{"formula": "cyclo[CH₂CH₂CH₂CH₂CH₂CH]_ads → cyclo[CH₂CH₂CH₂CH₂CHCH]_ads + H_ads at the molybdenum (321) surface", "xc": "harmonic transition-state theory on r2SCAN+rVV10//rev-vdW-DF2", "remark": "the same calculation in rev-vdW-DF2 missed its lab check on barriers", "log10(k_f/s⁻¹) at 200 °C": 12.5, "log10(k_f/s⁻¹) at 300 °C": 12.6, "log10(k_f/s⁻¹) at 400 °C": 12.7, "log10 of the site-normalized backward rate constant in s⁻¹ at unit coverages, 300 °C": 5.8}